Computed values

PNO2F6 in C2/m, No. 12 by r2SCAN+D3(BJ) → calculated lowest direct bandgap 3.991 eV
lanthanum lutetium oxide LaLuO3 in Pnma, No. 62 by sX-LDA → calculated lowest direct bandgap 6.320 eV [expt.: optical gap = 5.6 eV (perovskite)]